According to HSE06, cristobalite-type boron phosphate in I-4 has a calculated direct band gap of 9.90 eV. According to r2SCAN, YPt3In in P-31c has a density of 14.02 g/cc, an energy above the lowest-energy combination of other phases of 173 meV atom⁻¹, an E_coh of 5.52 eV/atom and a total DOS at the Fermi energy of 0.41 per eV per atom. At the r2SCAN level, NiP (nickel monophosphide) in Cmc21 shows a ΔHf of -0.44 eV/atom. At the r2SCAN+rVV10 level, Fe2AlSb in P-3m1 shows a ΔHf of -0.14 eV/atom. According to r2SCAN+DMFT at 600 K with a fixed double counting, paramagnetic, Nb3Mn3ZnGeSi in P-6 (double counting: fixed, bands: r2scan, kelvin: 600) has a band gap of the paramagnetic state from DMFT of 0.0 eV and a highest DMFT-calculated instantaneous local moment along the quantization axis of 2.30 Bohr magnetons. At the r2SCAN level, MnFe2Pd in Immm shows a maximum on-site magnetic moment of 3.76 Bohr magnetons, a magnetization of 2.16 T and an absolute spin polarisation at the Fermi level of 32 %. According to r2SCAN, RuTaO5 in Pbam has a net magnetization of 0.00 μB/atom. According to PBEsol, a (001)-oriented LaCr2Th2N6 surface in I4/mmm has a specific surface energy of 1.72 J/m^2. At the r2SCAN level, Ba5Sc2Ru2O13 in Cmcm shows a rigidity modulus of 78 GPa and a Young's modulus of 197 GPa. At the r2SCAN level, Na5LiB6O12 in C2 shows a volume of 10.5 Å³ per atom. At the r2SCAN level, FrDy2AlO5 in R32 shows a ΔHf of -3.31 eV/atom. At the r2SCAN level, Nb3N4 in C2/c (non-spin-polarized) shows a density of 6.92 g/cc, an E_coh of 6.69 eV/atom and a total DOS at the Fermi energy of 0.174 per eV per atom.